Calculated properties

[r²SCAN] amorphous In-Ga-Zn-O (In:Ga:Zn = 1:4:1), O atom (bonded to 2 In and 1 Ga at 1.85 to 2.13 Å), quenched structure 8, no defects (remark: such values missed their lab check; a learned potential made the glass): nuclear quadrupole coupling constant C_Q of ¹⁷O = 4.86 MHz, ηQ = 0.34
[optB88-vdW//rev-vdW-DF2] loss of one N atom from adsorbed NH₂N to the Ir(100) surface, leaving NH₂* and N* (remark: the same calculation in rev-vdW-DF2 missed its lab check): ETS − EIS, with the adsorbed reactant as initial state = 0.53 eV